Calculated properties

a-Ga-Zn-O (cation ratio Ga:Zn = 1:5), O atom (bonded to 4 Zn; 2.49 Å from the defect) at an O vacancy holding one H (charge +1; as H on metal; the missing O was bonded to 1 Ga and 2 Zn; nearest metals Zn at 1.7 Å, Zn at 1.8 Å, Ga at 2.9 Å, Zn at 3.0 Å and Zn at 3.5 Å) by LAK on r2SCAN geometries (remark: such values missed their lab check; a learned potential made the glass) -> ¹⁷O quadrupolar coupling constant C_Q 3.60 MHz
a-In-Zn-O (cation ratio In:Zn = 1:2), O atom (bonded to 1 In and 3 Zn; 3.32 Å from the defect) at an O vacancy holding one H (charge -1; as H on metal; the missing O was bonded to 2 In and 2 Zn; nearest metals Zn at 1.9 Å, In at 1.9 Å, Zn at 2.4 Å, In at 2.6 Å and Zn at 3.0 Å) by LAK on r2SCAN geometries (remark: such values missed their lab check; a learned potential made the glass; it may ionize in a larger cell; metals trap two of the electrons, and in HSE06 such forms are almost never as stable as charge +1) -> ¹⁷O quadrupolar coupling constant C_Q 1.98 MHz
non-crystalline In–Ga–Zn oxide with [In]:[Ga]:[Zn] = 3:2:1, O atom (bonded to 3 In and 1 Ga; 1.53 Å from the defect) at an O vacancy (charge +2; the missing O was bonded to 2 In, 1 Ga and 1 Zn; nearest metals Ga at 2.0 Å, In at 2.1 Å, Zn at 2.2 Å, In at 2.2 Å and In at 3.4 Å) by LAK on r2SCAN geometries (remark: such values missed their lab check; a learned potential made the glass) -> ¹⁷O quadrupolar coupling constant C_Q -4.46 MHz
amorphous In-Ga oxide (In:Ga = 1:5), O atom (bonded to 1 In and 2 Ga; 3.91 Å from the defect) at an O vacancy (charge 0; the missing O was bonded to 1 In and 2 Ga; nearest metals Ga at 1.5 Å, In at 1.8 Å, Ga at 2.3 Å, Ga at 3.2 Å and Ga at 3.4 Å) by r2SCAN meta-GGA (remark: such values missed their lab check; a learned potential made the glass) -> ¹⁷O quadrupolar coupling constant C_Q 5.84 MHz, EFG asymmetry parameter η 0.37